extra O atom at an interstitial site near the amorphous HfO<sub>2</sub>/amorphous In<sub>3</sub>GaZn<sub>2</sub>O<sub>8</sub> interface, 0.4 Å into the amorphous In3GaZn2O8 from interface 1, bonded to 1 Hf + 1 O + 2 Zn at charge 0, bonded to 2 In + 2 Zn at charge -2 | hybrid DFT (HSE06) (remark: one site in one model; a metastable level; the glass itself may hold the carrier; not converged with the cell's size; this method missed its lab check; includes rebonding) | mass-weighted displacement ΔQ between the charge states (0/-1) 15.1 amu^½ Å
quartz (silica) in P3<sub>2</sub>21, P<sub>O</sub> center, μ<sub>tot</sub>(q = +5) = 0 μB, μ<sub>tot</sub>(q = +4) = 1 μB | DFT (r2SCAN) (remark: it has rearranged away from the named sites; an unsure charge correction) | mass-weighted displacement ΔQ between the charge states (+5/+4) 5.60 amu^½ Å | largest displacement of an atom between the charge states (+5/+4) 0.61 Å
m-hafnium oxide, Ag<sub>Hf</sub> center, μ<sub>tot</sub>(q = -2) = 1 μB, μ<sub>tot</sub>(q = -3) = 0 μB | HISS | mass-weighted displacement ΔQ between the charge states (-2/-3) 4.45 amu^½ Å | largest displacement of an atom between the charge states (-2/-3) 0.38 Å
diamond-cubic germanium, Co<sub>Ge</sub> center, μ<sub>tot</sub>(q = +1) = 0 μB, μ<sub>tot</sub>(q = 0) = 1 μB | HISS (remark: may be a broken-symmetry spin state; one charge would lose its carrier to a band; this level is far from its measurements) | mass-weighted displacement ΔQ between the charge states (+1/0) 1.03 amu^½ Å | largest displacement of an atom between the charge states (+1/0) 0.03 Å